Computed values

With RPBE, we obtain for ordered Ta<sub>0.5</sub>Nb<sub>0.5</sub>As<sub>0.5</sub>P<sub>0.5</sub> (P3m1, trigonal) (+3.6% [11-20]/[0001] shear strain) a DOS near E<sub>F</sub> (about ±0.2 eV) of 0.195 states/eV per atom.

With LDA+SOC, we obtain for 1T-NiTe2 (P-3m1) a DOS near E<sub>F</sub> (about ±0.2 eV) of 0.540 states/eV per atom and a Fermi-surface average of v<sub>F</sub> of 5.735 10⁵ m/s.

Calculations on CoFe (Pm-3m, cubic) (cell parameters taken from TiCo) with PW91 (remark: doubtful) yield a DOS near E<sub>F</sub> (about ±0.2 eV) of 0.609 states/eV per atom, a Fermi-surface average of v<sub>F</sub> of 4.322 10⁵ m/s and a degree of spin polarisation around E<sub>F</sub> of -45.10 %.

Calculations on AgAl<sub>2</sub>Cu (P-6m2, hexagonal) ((0001)-plane biaxial strain: -1.5%, cell clamped out of plane) with r2SCAN yield a DOS near E<sub>F</sub> (about ±0.2 eV) of 0.202 states/eV per atom and a mean biaxial stress (tension positive) of -4.448 GPa.

With PBE, we obtain for N<sub>4</sub>NbZr<sub>3</sub> (Cmmm, orthorhombic) (+2.25% [001]/[100] shear strain) a DOS near E<sub>F</sub> (about ±0.2 eV) of 0.395 states/eV per atom, an E<sub>strained</sub> − E<sub>unstrained</sub> of 4.172 meV per atom and a shear stress of 5.022 GPa.

With LDA, we obtain for hcp copper a DOS near E<sub>F</sub> (about ±0.2 eV) of 0.314 states/eV per atom.

Calculations on B2 nickel monoaluminide (Pm-3m, cubic) with WC+SOC yield a DOS near E<sub>F</sub> (about ±0.2 eV) of 0.403 states/eV per atom.

Calculations on Ag<sub>4</sub>CuPdSn<sub>2</sub> (Pm, monoclinic) ((001) biaxial strain, ε = +1.5%) with PBEsol yield a DOS near E<sub>F</sub> (about ±0.2 eV) of 0.304 states/eV per atom, an E<sub>strained</sub> − E<sub>unstrained</sub> of 3.533 meV per atom and a mean biaxial stress (tension positive) of 2.230 GPa.

Calculations on IrLi<sub>2</sub>MoO<sub>6</sub> (R3, rhombohedral) with PBEsol yield a DOS near E<sub>F</sub> (about ±0.2 eV) of 0.479 states/eV per atom, a degree of spin polarisation around E<sub>F</sub> of -48.27 % and a largest on-site spin moment of 0.525 Bohr magnetons.

With WC, we obtain for CrPb (P6<sub>3</sub>/mmc, hexagonal) (remark: not the ground state) a DOS near E<sub>F</sub> (about ±0.2 eV) of 0.805 states/eV per atom, a Fermi-surface average of v<sub>F</sub> of 4.360 10⁵ m/s, a degree of spin polarisation around E<sub>F</sub> of -11.79 % and a largest on-site spin moment of 3.395 Bohr magnetons.

With LAK, we obtain for CaCdPb (P-62m) (-1% uniaxial strain along [1-100]) a DOS near E<sub>F</sub> (about ±0.2 eV) of 0.145 states/eV per atom.

Calculations on ordered Si<sub>0.5</sub>Ge<sub>0.5</sub> (P6<sub>3</sub>/mmc, hexagonal) with PBE yield a DOS near E<sub>F</sub> (about ±0.2 eV) of 0.362 states/eV per atom.

With PBE, we obtain for InAlNAs (R3m) a DOS near E<sub>F</sub> (about ±0.2 eV) of 0.094 states/eV per atom.

Calculations on CeB<sub>6</sub> (cerium hexaboride) (Pm-3m, cubic) (uniaxially strained by +1% along [111]) with PBE (remark: doubtful) yield a DOS near E<sub>F</sub> (about ±0.2 eV) of 0.758 states/eV per atom and a degree of spin polarisation around E<sub>F</sub> of 68.74 %.

With PBEsol, we obtain for Sb<sub>4</sub>Sc<sub>3</sub>Y (R-3m, rhombohedral) a DOS near E<sub>F</sub> (about ±0.2 eV) of 0.180 states/eV per atom.

Calculations on CrMnSeTe (P3m1) with r2SCAN (remark: doubtful: the run may have ended in a false, metastable or unconverged electronic or spin state) yield a DOS near E<sub>F</sub> (about ±0.2 eV) of 0.996 states/eV per atom and a Fermi-surface average of v<sub>F</sub> of 2.108 10⁵ m/s.